Computed values

## hexagonal BN, N monovacancy adjacent to a substitutional C impurity at the N site, at the measured lattice, charge +1, spin 1/2, about Cs symmetry, nucleus: B with 2 N at 1.43 to 1.44 Å and 1 C at 1.54 Å, 1.54 Å from the atom with the most spin
r2SCAN on HSE06 geometries results
remark: in a test radical the isotropic part was over 25% off the all-electron value
a_iso(¹¹B): -19.9 MHz
dipolar hyperfine coupling T of ¹¹B (A∥ = a_iso + 2T): -1.49 MHz